Calculated properties

We ran r2SCAN with independent particles and HSE06's gap, at 589 nm on Ga4Al2O9 (C2/m) and found that its birefringence at 589 nm (if below the direct band gap) is 0.020 and its real part of the refractive index at 589 nm (provided the direct gap exceeds the photon energy) is 1.82.